Calculated properties

| compound | symmetry | case | method | remark | result |
|---|---|---|---|---|---|
| P63/mmc Mo2GaC(0001) on Pmc21 InGaN2(100) [wurtzite (11-20)] | - | - | r2SCAN+rVV10 | - | shortest distance across 2.08 Å; interface dipole 1.01 eV |
| Pmn2_1 Cu2MgSiS4(010) with a P4_2/mnm MoO2(100) overlayer | - | - | r2SCAN+rVV10 with HSE06 band edges | this method failed a lab check: a barrier's change between two metals on one substrate | electron barrier 2.24 eV; hole barrier 0.863 eV |
| Ir(111)/wolframite-type InTaO4(010) interface | - | - | r2SCAN+rVV10 | this method failed a lab check: a work of adhesion's change between two substrates | work of separation 1.50 J/m²; work of adhesion (at most twice the metal's surface energy) 1.50 J/m²; contact angle 119 degrees |
| Fm-3m NbN(100)/I4/mmm Pr2O2Te(101) | - | - | r2SCAN+rVV10 | this method failed a lab check: work of separation | work of separation 1.05 J/m² |
| AuCu3-type Sn3Y | Pm-3m, no. 221 | - | DFT-r2SCAN | - | bulk modulus 63 GPa |
| Yb/CdSe(10-10) Schottky contact | - | - | r2SCAN with HSE06 band edges | this method failed a lab check: a barrier's change between two contacts on one III–V crystal; this method failed a lab check: a barrier's change between two nitrides or other such compounds on Si or Ge | electron barrier -0.542 eV; hole barrier 1.96 eV |
| P-4m2 HgCdTe2(001) [zincblende (100)]/P4/nmm CaHI(001) heterojunction | - | - | r2SCAN+rVV10 with HSE06 band edges | - | valence offset (film less substrate) 1.71 eV; conduction offset (film less substrate) -1.77 eV |
| intermetallic Fe3Ni12Zn | P4/mmm, no. 123 | (114) face | DFT-r2SCAN | - | work function 4.96 eV |
| R-3m CuInO2(01-12)/P4_2/mnm TiO2(110) heterojunction | - | - | r2SCAN+rVV10 with HSE06 band edges | - | valence offset (film less substrate) 1.90 eV; conduction offset (film less substrate) 0.216 eV |
| Mg(0001) on Mo2C(111) (ζ-Fe2N structure) | - | - | r2SCAN+rVV10 | - | work of separation 2.71 J/m²; work of adhesion (at most twice the metal's surface energy) 1.33 J/m²; contact angle 0 degrees; spacing 1.32 Å |
| Fm-3m Au(110) on P-3m1 PtS2(0001), fit 2 | - | - | r2SCAN+rVV10 with HSE06 band edges | this method failed a lab check: a barrier's change between two metals on one substrate | electron barrier 0.398 eV; hole barrier 0.802 eV |
| Pnma TiB(001)/P-4m2 CdZnTe2(112) [zincblende (110)] | - | - | r2SCAN+rVV10 | this method failed a lab check: work of separation | work of separation 1.93 J/m² |
| P-4m2 Si3Ge(112) [diamond structure (110)]/R-3m Sb2Te3(0001) heterojunction | - | - | r2SCAN+rVV10 with HSE06 band edges | - | valence offset (film less substrate) -0.0881 eV; conduction offset (film less substrate) 0.525 eV |
| P63/mmc K3As(0001) on I-42d CuInS2(103) | - | - | r2SCAN+rVV10 | - | work of separation 1.07 J/m²; shortest distance across 2.51 Å; interface dipole -3.48 eV |
| Fm-3m SrO(100)/I-42d AgInSe2(101) heterojunction | - | - | r2SCAN+rVV10 with HSE06 band edges | - | valence offset (film less substrate) -0.775 eV; conduction offset (film less substrate) 3.12 eV |
| P63/mmc PdTe(10-11) on F-43m ZnTe(110), fit 2 | - | - | r2SCAN+rVV10 | - | shortest distance across 2.51 Å; interface dipole 0.128 eV |